{"compound": "SrPd3CuAg", "space_group": "P63/mmc, No. 194", "method": "BEEF-vdW", "density of states within about 0.4 eV of the Fermi level [states/eV per atom]": 0.416, "energy of mixing from SrPd3Cu2 and SrPd3Ag2 in the P6/mmm structure [meV/atom]": 24.72}
{"compound": "Hf2ZrTiN4", "space_group": "P4/mmm, No. 123", "method": "DFT (PBEsol)", "density of states within about 0.4 eV of the Fermi level [states/eV per atom]": 0.369}
{"compound": "Sc2SbSe", "space_group": "Pnma, No. 62", "method": "r2SCAN meta-GGA", "density of states within about 0.4 eV of the Fermi level [states/eV per atom]": 0.496}
{"compound": "GeSi3C", "space_group": "R-3m", "system": "neutral C-on-Ge antisite, 40-atom cell", "method": "HSE06 hybrid DFT", "density of states within about 0.4 eV of the Fermi level [states/eV per atom]": 0.058}
{"compound": "CsHg", "space_group": "P-1, No. 2", "system": "cadmium substituting for mercury (CdHg) (9-fold site), 1 out of 16", "method": "r2SCAN meta-GGA", "density of states within about 0.4 eV of the Fermi level [states/eV per atom]": 0.710}
{"compound": "LaRu2Ga2B", "space_group": "P4/mmm, No. 123", "system": "neutral gallium monovacancy (VGa), 24-atom simulation cell", "method": "r2SCAN meta-GGA", "density of states within about 0.4 eV of the Fermi level [states/eV per atom]": 0.428}
{"compound": "V3NiO8", "space_group": "C2", "method": "DFT (PBEsol)", "density of states within about 0.4 eV of the Fermi level [states/eV per atom]": 0.336, "spin polarisation near the Fermi level [%]": -76.79, "largest spin moment on one atom [μB]": 1.137}
{"compound": "TaTi5C4Si2", "space_group": "P-3m1, No. 164", "method": "HSE12s", "density of states within about 0.4 eV of the Fermi level [states/eV per atom]": 0.264}
{"compound": "V3P", "space_group": "Pm-3n", "system": "Cl substituting for P, 1 in 8", "method": "GAM", "density of states within about 0.4 eV of the Fermi level [states/eV per atom]": 0.643}
{"compound": "HfTaNb4N6", "space_group": "P-6m2, No. 187", "method": "DFT-LDA", "density of states within about 0.4 eV of the Fermi level [states/eV per atom]": 0.237}
{"compound": "Ca3Ag8Ga", "space_group": "Cm, No. 8", "system": "neutral calcium monovacancy (VCa) (next to 12 Ag, 3 Ca and 1 Ga), 36-atom simulation cell", "method": "DFT-LDA", "density of states within about 0.4 eV of the Fermi level [states/eV per atom]": 0.425}
{"compound": "Rb4PtAs2", "space_group": "R-3m, No. 166", "system": "tellurium substituting for arsenic (TeAs), 1 out of 8", "method": "TM", "density of states within about 0.4 eV of the Fermi level [states/eV per atom]": 0.673}
{"compound": "LaAuIn5", "space_group": "P4/mmm", "system": "Cd substituting for In (12-fold site), 1 in 20", "method": "HSE06 hybrid DFT", "density of states within about 0.4 eV of the Fermi level [states/eV per atom]": 0.362}
{"compound": "W3B", "space_group": "Cmcm, No. 63", "system": "neutral boron monovacancy (VB), 24-atom simulation cell", "method": "r2SCAN meta-GGA", "density of states within about 0.4 eV of the Fermi level [states/eV per atom]": 0.539}
{"compound": "La2PtCu3", "space_group": "Fmmm, No. 69", "system": "silver substituting for platinum (AgPt), 1 out of 6", "method": "SG4", "density of states within about 0.4 eV of the Fermi level [states/eV per atom]": 0.638}
{"compound": "L12 Fe3Ga", "space_group": "Pm-3m, No. 221", "system": "iridium substituting for gallium (IrGa), 1 out of 8", "method": "r2SCAN meta-GGA", "density of states within about 0.4 eV of the Fermi level [states/eV per atom]": 0.595, "spin polarisation near the Fermi level [%]": -45.05, "largest spin moment on one atom [μB]": 2.664}
{"compound": "antiperovskite MgCo3C", "method": "r2SCAN meta-GGA", "remark": "doubtful: the cells may be in different spin or electronic states, so their differences needn't come from the stated change", "density of states within about 0.4 eV of the Fermi level [states/eV per atom]": 0.599, "spin polarisation near the Fermi level [%]": 2.65, "largest spin moment on one atom [μB]": 0.639}
{"compound": "Ni5Ga6", "space_group": "C2/m, No. 12", "system": "neutral nickel monovacancy (VNi) (site 2 of 3), 33-atom simulation cell", "method": "DFT (PBEsol)", "remark": "doubtful: it relaxed to a cell whose proportions differ from the given one's by over 8%", "density of states within about 0.4 eV of the Fermi level [states/eV per atom]": 0.420}
{"compound": "CaMnIrO4", "space_group": "P2/m, No. 10", "method": "rSCAN", "density of states within about 0.4 eV of the Fermi level [states/eV per atom]": 0.198, "spin polarisation near the Fermi level [%]": 69.15, "largest spin moment on one atom [μB]": 3.727}
{"compound": "ScMnFe2C", "space_group": "P4/mmm", "system": "neutral C vacancy, 40-atom cell", "method": "DFT (PBEsol)", "density of states within about 0.4 eV of the Fermi level [states/eV per atom]": 1.113, "net spin moment of the cell [μB]": 0.040, "largest spin moment on one atom [μB]": 2.164}
{"compound": "La2Pd4Ge3Si", "space_group": "P-4m2, No. 115", "system": "silver substituting for palladium (AgPd) (site 1 of 3), 1 out of 16", "method": "optB88-vdW", "density of states within about 0.4 eV of the Fermi level [states/eV per atom]": 0.501}
{"compound": "CaCu2AsP", "space_group": "P3m1, No. 156", "method": "DFT (PBEsol)", "density of states within about 0.4 eV of the Fermi level [states/eV per atom]": 0.573}
{"compound": "rhombohedral Cr2Se3", "space_group": "R-3", "system": "Co substituting for Cr (site 2 of 3), 25% Co", "method": "r2SCAN meta-GGA", "density of states within about 0.4 eV of the Fermi level [states/eV per atom]": 0.425, "spin polarisation near the Fermi level [%]": 42.30, "net spin moment of the cell [μB]": 9.131, "largest spin moment on one atom [μB]": 3.132}
{"compound": "CrTiZrN3", "space_group": "I4mm, No. 107", "method": "r2SCAN+rVV10", "density of states within about 0.4 eV of the Fermi level [states/eV per atom]": 0.359, "spin polarisation near the Fermi level [%]": -2.86, "largest spin moment on one atom [μB]": 2.575}